When C-site N in Nb2CAs MAX phase (doped with 12.5% nitrogen) is calculated with r²SCAN, the lattice parameter a is 3.343 Å, the c-axis lattice parameter is 11.86 Å, the average bond length at the dopant site (6 nearest neighbors) is 2.229 Å and the volume change per atom is -0.163 %.
When Mo on a lattice site in Mn [Fm-3m] (doped with 6.25% molybdenum) is calculated with PBE (remark: doubtful: the cells may be in different spin or electronic states, so their differences needn't come from the stated change), the lattice parameter a is 3.569 Å, the average bond length at the dopant site (12 nearest neighbors) is 2.577 Å and the volume change per atom is 5.211 %.